When monoclinic BiGeSbTe4 [C2/m, monoclinic] is calculated with LDA (remark: doubtful: the average over energy may be far from the value at the Fermi level itself, and can even change the other way), the D(E) averaged from about 0.4 eV below to about 0.4 eV above E_F is 0.436 states/eV per atom.
When monoclinic Mn4O8Zn [C2/m, monoclinic] (+0.8% isotropic strain within the (001) plane) is calculated with GGA-PBE, the D(E) averaged from about 0.4 eV below to about 0.4 eV above E_F is 0.333 states/eV per atom, the DOS spin polarization near E_F is 47.94 %, the maximum local spin moment is 3.418 μB, the E(ε) − E(0) is 1.125 meV/atom and the half-trace of the in-plane stress tensor (compression negative) is 2.239 GPa.
We ran GGA-PBEsol on PbGe2WO8 [Cmm2] and found that its D(E) averaged from about 0.4 eV below to about 0.4 eV above E_F is 0.220 states/eV per atom.
When trigonal AgBrHgI [P3m1, trigonal] is calculated with revTPSS (remark: doubtful), the D(E) averaged from about 0.4 eV below to about 0.4 eV above E_F is 0.522 states/eV per atom.